First-principles data

Compound; Symmetry; Method; E_form [eV atom⁻¹]
InBTeF4; F-43m; r2SCAN meta-GGA; -2.12